Calculated properties

Task: estimate the B2GP-PLYP-D3(BJ)//ωB97X-D3(BJ) result for electron-impact dissociative attachment of RhOF gas forming RhF and O⁻ (remark: not checked against measurements).
Answer: thermochemical threshold at 0 K 2.96 eV

Task: estimate the ωB97X-D3(BJ) result for the reactant complex of the gas-phase reaction HfCpCl3 + SiH3NHSiH3 → Hf(N(SiH3)2)Cl3 + CpH (singlet; second reactant: a molecular model of an imide bridge; surface modeled: silicon nitride).
Answer: H-C internuclear distance for the bond formed in going from reactants to products 3.23 Å and Mayer bond order for the hydrogen–carbon bond established in the course of the reaction 0.00

Q: What does RPBE give for pseudomorphic W on Ir(100) (remark: the same calculation in r2SCAN+rVV10 missed its lab check on wetting)?
A: The ΔEf (ML 1) per atom vs. unstrained bulk metal, negative for wetting is 0.33 eV, the energy per atom to add ML 2, referenced to strain-free bulk metal is 0.06 eV, the energy per atom to add ML 3, referenced to strain-free bulk metal is 0.47 eV, the change in surface energy on adding the first monolayer, relative to the bulk metal is 0.69 J m⁻², the adsorption energy per atom of the first monolayer, free-atom reference (positive = exothermic) is 7.33 eV and the energy change per atom on swapping the first monolayer with the substrate's outermost layer is -1.14 eV.

Task: estimate the transition-state theory on HSE06-D3(BJ)//r²SCAN+rVV10 result for the reaction O-Hf(C5H5)(NMe2)2* + HCOOH → O-Hf(C5H5)(NMe2)(O2CH)* + HNMe2 (co-reactant's ligand exchange; following O-H* + HfCp(NMe2)3 → O-Hf(C5H5)(NMe2)2* + HNMe2; the grafted Hf is bonded to one O of the surface) on α-cristobalite SiO2(101) with 4.9 Q3 silanols (single Si-OH) per nm² (surface supercell of 1.63 nm²) (remark: r2SCAN+rVV10 missed its lab check on barriers).
Answer: log10(rate/s⁻¹) per free site from the gas at 1 Torr, 100 °C 4.8, log10(rate/s⁻¹) per free site from the gas at 1 Torr, 200 °C 4.0, log10(rate/s⁻¹) per free site from the gas at 1 Torr, 300 °C 3.5, log10(rate/s⁻¹) per free site from the gas at 1 Torr, 400 °C 3.1, log10 of the rate constant in s⁻¹ from the adsorbed state at 100 °C 11.2 and log10 of the rate constant in s⁻¹ from the adsorbed state at 200 °C 11.3

Task: estimate the ωB97M-V//ωB97X-D3(BJ) result for the gas-phase dissociative ionization e⁻ + MgH(iPr) → MgH + iPr⁺ + 2 e⁻ (remark: not checked against measurements).
Answer: thermochemical threshold at 0 K 9.46 eV

Q: What does HSE06+D3(BJ)//r²SCAN+rVV10 give for the GaN(10-10)-supported Ir_2 cluster (bare support) (lowest-energy isomer identified, without surface reaction) (remark: the same calculation in r2SCAN+rVV10 missed its lab check)?
A: The binding energy per atom relative to isolated adatoms (positive = bound) is 0.93 eV, the energy required to detach a single atom from the cluster onto the bare surface as an isolated adatom is 1.87 eV and the Eb = (E_slab + n E_atom − E_cluster/slab)/n is 4.49 eV.

Q: What does ωB97M-V/C-PCM//B3LYP-D4 with no outer waters give for the aqueous conversion of [VO2(H2O)4]⁺ and C4H6O6 into [VO2(C4H6O6)(H2O)3]⁺ and H2O (ligand, in any protonation state: L-tartrate) (remark: not checked against measurements, and ωB97M-V/SMD's mean absolute error on binding constants is 8.1 log units)?
A: The log K at 25 °C is -5.2.

Task: estimate the CCSD(T)//ωB97X-D3(BJ) result for the gas-phase dissociative ionization e⁻ + As(tBu) → As + tBu⁺ + 2 e⁻ (remark: not checked against measurements).
Answer: thermochemical threshold at 0 K 8.81 eV

Q: What does rev-vdW-DF2//r²SCAN+rVV10 give for the reaction AcOH → OAc* + H* (by O-H scission, opening one of the surface's Si-N bonds; AcOH = acetic acid) on β-Si3N4(0001) with 6.0 OH and 6.0 NH per nm² (1.50 nm² cell) (remark: r2SCAN+rVV10 missed its lab check on barriers; a higher saddle may lie on the way; a lower path may exist; the slab has a lower form)?
A: The barrier height measured from the adsorbed state is 1.77 eV and the saddle-point energy relative to the isolated reactants is 1.04 eV.

Q: What does PBE0-D3(BJ)//ωB97X-D3(BJ) give for gaseous PF2Cl (name: chlorodifluorophosphine) (remark: not checked against measurements)?
A: The adiabatic IP is 10.49 eV, the EA_ad is 0.67 eV and the anion VDE is 3.40 eV.

Task: estimate the transition-state theory on rev-vdW-DF2//r²SCAN+rVV10 result for RuO4 adsorbed on a full inhibitor layer of ethanethiol (bound by EtSH → C2H5S* + ½ H2; 6.1 per nm²), less one molecule per cell, on clean copper (111) surface (supercell area of 1.48 nm²) (remark: not checked against measurements; the inhibitors move aside, over an unknown barrier; with estimated vibrations).
Answer: activation energy for molecular desorption from the Arrhenius equation at 250 °C 2.24 eV, decadic logarithm of the molecular desorption rate constant in s⁻¹ at 150 °C -9.7, decadic logarithm of the molecular desorption rate constant in s⁻¹ at 250 °C -4.5 and decadic logarithm of the molecular desorption rate constant in s⁻¹ at 350 °C -1.1

Task: estimate the r2SCAN meta-GGA result for Al incorporated on the C sublattice in NbC (niobium(IV) carbide) in Fm-3m, #225.
Answer: Bader charge on Al 0.43 e, μ(Al) 0.0 Bohr magnetons, relaxation volume ΔV_rel 11.4 Å³, minimum Al-Nb distance 2.45 Å and minimum Al-C distance 3.18 Å

Task: estimate the r2SCAN meta-GGA result for an O atom (bonded to 3 In; 3.87 Å from the defect) at interstitial H (charge -1; as a hydroxyl; nearest metals Ga at 2.4 Å, In at 2.6 Å, In at 2.7 Å, Ga at 2.8 Å and Ga at 2.9 Å) in a-InGaO (In:Ga = 1:1) (remark: not checked against measurements; a learned potential made the glass; the structure isn't a minimum in HSE06; metals trap two of the electrons, and in HSE06 such forms are almost never as stable as charge +1; includes a lasting rearrangement of the glass; without the cell's charged background, about 0.2 eV higher per unit of positive charge; with the core hole its sign may differ).
Answer: O 1s binding energy shift without final-state effects, relative to the O average in the defect-free film -0.42 eV and initial-state contribution to the O 1s binding energy shift, referenced to the same atom with no defect present 0.26 eV

Q: What does RPBE//rev-vdW-DF2 give for Ni(CH2CHCH2)* dissociation to Ni* + CH2CHCH2* over Al/Ni-terminated NiAl(110) (remark: this method puts whole depositions too far uphill)?
A: The reaction energy with each species adsorbed separately is 1.08 eV.

Q: What does HSE06 hybrid DFT give for the Ta site occupied by Al in a stack of amorphous HfO2 between two TaN(001) contacts (electrode termination layer at interface 1, bonded to 5 N and 1 O atoms, sheet density 8.0×10¹³/cm²) (remark: one site in one model; only its sign was checked against measurements)?
A: The change in electron barrier height, ΔΦB,n (positive = higher EWF) is -0.05 eV.

Q: What does HSE06 (partly with r²SCAN force constants) + T-matrix and Boltzmann transport give for Zn incorporated on the Cd sublattice in zincblende cadmium telluride (zero net charge) (remark: the same calculation in r2SCAN missed its lab check; a lower structure may have been missed; this charge state may not be the stable one)?
A: The defect density required to reduce the lattice thermal conductivity by 10% at 300 K is 1.4e+20 per cm³.

Q: What does PBEsol ΔSCF on r²SCAN geometries give for Se incorporated on the O sublattice in corundum (aluminium oxide) (charge 0, atom: Al with 5 O at 1.77 to 2.12 Å and 1 Se at 2.15 Å, 2.2 Å from the defect) (remark: such values missed their lab check, which had only other elements)?
A: The Al 2p core-level shift relative to the perfect crystal is -0.50 eV.

Q: What does DFT-LDA give for anatase TiO2 with 2 Lu for Ti and 1 O vacancy in 16 formula units (lowest arrangement found, stress-free, space group Pm) (remark: not checked against measurements; 4f levels left out)?
A: The calculated band gap Eg is 2.24 eV.

Task: estimate the LAK on r²SCAN geometries result for a Ga atom (neighbours O at 1.85, 1.90, 1.94, 1.97 and 2.08 Å; nearest metal Ga at 2.91 Å; 5.39 Å from the defect) at an O vacancy (charge +1; the missing O was bonded to 2 Ga and 2 Zn; nearest metals Ga at 2.2 Å, Ga at 2.3 Å, Zn at 2.4 Å, Zn at 2.6 Å and Ga at 3.5 Å) in a-GaZnO (Ga:Zn = 2:1) (remark: a learned potential made the glass; this form is never the stable one in HSE06).
Answer: s-projected atomic spin population (PAW sphere) 0.002 electrons, on-site p spin magnetisation within the PAW radius 0.002 electrons and d-orbital spin population in the atom's PAW sphere 0.000 electrons

Q: What does r²SCAN+rVV10//rev-vdW-DF2 give for the reaction HMe-amd* → Me-amd* + H* on Si-terminated IrSi(011) (axes b < a < c) (HMe-amd: N,N'-dimethylacetamidine, Me-amd: N,N'-dimethylacetamidinate) (remark: not checked against measurements)?
A: The reaction energy with each species adsorbed separately is -0.41 eV.

Q: What does r2SCAN meta-GGA give for wurtzite-type Al0.75Sc0.25N with zinc substituted on 8.33% and silicon on 8.33% of the cation sites (σ = 0, single SQS configuration, Al28Sc12Si4Zn4N48)?
A: The c-axis longitudinal acoustic velocity with piezoelectric stiffening is 9.05 km/s.

Task: estimate the r2SCAN meta-GGA result for hydrogen interstitial near the heterointerface of an amorphous HfO2 film on amorphous InGaZnO4 (0.3 Å from interface 1 in a-HfO2, bonded to 1 O for q = +1 and to 1 In + 1 Zn for q = -1) (remark: one site in one model; its depth differs with its charge; the same calculation in HSE06 missed its lab check).
Answer: U_eff (q = 0) -4.78 eV

Q: What does PBE0-D3(BJ) give for the gas-phase reaction [GaH2(OEt)]2 → 2 GaH2(OEt) (remark: not checked against measurements)?
A: The dissociation enthalpy at 298 K is 186.4 kJ mol⁻¹ and the reaction entropy change at 298 K, 1 bar is 206 J/(mol K).

Q: What does r²SCAN+rVV10 on rescaled rev-vdW-DF2 geometries give for the W_Ti defect 5.1 Å beneath the Si/Ti-terminated (0001) surface of Ti5Si3 (remark: the same calculation in rev-vdW-DF2 missed its lab check on pure metals; the slab may have a lower magnetic state)?
A: The substitution energy of W for Ti relative to bulk W and bulk Ti is 1.12 eV.

Task: estimate the ωB97X-D3(BJ) result for the gas-phase oxidative addition NbCp(CO)3 + NH3 → NbH(NH2)Cp(CO)3.
Answer: Hirshfeld partial charge on the Nb atom of the first reactant 0.40 e, separation between the N and H atoms of the second reactant's reacting bond 1.01 Å, Mayer bond order (MBO) of the reactive N–H bond in the second reactant 1.00 and nitrogen partial charge in reactant 2 (Hirshfeld scheme) -0.33 e

Q: What does RPBE-D3//r²SCAN+rVV10 give for F2 adsorbed on a free-standing hexagonal BN monolayer (associative (non-dissociative) adsorption at 0.74 nm⁻²) (remark: not checked against measurements; at best metastable, as a reacted form is lower in r2SCAN+rVV10)?
A: The energy of adsorption, negative when adsorption is favorable is -0.26 eV.

Q: What does PBEsol ΔSCF on r²SCAN+rVV10 geometries give for an O atom (bonded to C, and to Ru of the surface) of intact adsorbed MeCHO on O(2×2)/Ru(0001) surface with hcp-site O at 1/4 ML coverage (surface concentration Γ = 0.99 nm⁻²) (remark: not checked against measurements)?
A: The core-level O 1s binding-energy shift (relative to O bonded to C in gaseous MeCHO, after adding the adsorbate-free surface's work function) is -1.14 eV.

Q: What does r²SCAN+rVV10 give for an O atom (in C8H10O2Ru; bonded to C, and to 2 W of the surface) of reacted tricarbonyl(2,3-dimethylbutadiene)ruthenium (split into C8H10O2Ru (on W) and CO (on W)) on adsorbate-free W(110) (surface concentration Γ = 0.88 nm⁻²) (remark: other products may be lower)?
A: The length of the O–C bond is 1.38 Å, the minimum O–W bond distance to the substrate is 2.11 Å, the length of the longest bond from oxygen to surface tungsten is 2.36 Å and the Δz above the uppermost heavy atom of the adsorbate-free surface is 1.8 Å.

Q: What does DD-RSH-CAM give for Au on Y's site in cubic Y2O3 in Ia-3 (on the 24d site with 6 O neighbours at a mean 2.28 Å) (remark: spin-orbit coupling matters here, and is left out; less sure for a partly filled d or f shell; the host's gap may be too wide)?
A: The transition level ε(0/+) measured from the VBM is 2.20 eV, the transition level ε(0/+) measured down from the CBM is 4.88 eV, the transition level ε(2−/0) measured from the VBM is 3.67 eV and the transition level ε(2−/0) measured down from the CBM is 3.41 eV.

Q: What does scalar-relativistic r²SCAN give for a two-atom system of uncharged Cl and Ir in free space (energies in the center-of-mass system, classical scattering by the repulsive branch of the lowest state identified) (remark: not checked against measurements)?
A: The σMT(E = 100 eV) is 4.01 Å², the σMT(E = 300 eV) is 2.58 Å², the σMT(E = 1000 eV) is 1.41 Å² and the σMT(E = 3000 eV) is 0.727 Å².

Task: estimate the CCSD(T)//PBE0-D3(BJ) result for the gas-phase reaction WOBr4 + SiH4 → W(O)HBr3 + SiH3Br (remark: not checked against measurements).
Answer: heat of reaction at 298 K (ΔH, negative if exothermic) -11.6 kJ mol⁻¹

Q: What does optB88-vdW//rev-vdW-DF2 give for the reaction Ti(N(CH3)2)2Cl* + AlH(CH3)2Cl* → Ti(N(CH3)2)2(CH3)Cl* + AlH(CH3)Cl* on Al-terminated Al3Ti(110) (remark: the same calculation in rev-vdW-DF2 missed its lab check)?
A: The activation barrier with respect to the separately adsorbed reactants is 0.89 eV.